Simulation summary

1. SrGa$_2$I$_4$ [I4/mmm, No. 139], start: r²SCAN: GW (G0W0 from r²SCAN) calculated band gap 2.62 eV